Simulation summary

DFT (r2SCAN) run on SrIrCu in Imma finished: volume scaling exponent of the magnetic moment = 3.60, B = 101 GPa
DFT (r2SCAN) run on Hf5VN6 in C2/m finished: volume scaling exponent of the magnetic moment = 1.10, B = 267 GPa
DFT (r2SCAN) run on ZnMnAl4Se8 in C2 finished: volume scaling exponent of the magnetic moment = 0.04, B = 41.8 GPa
DFT (r2SCAN) run on MnNi5Zn6 in Immm finished: volume scaling exponent of the magnetic moment = 0.64, B = 152 GPa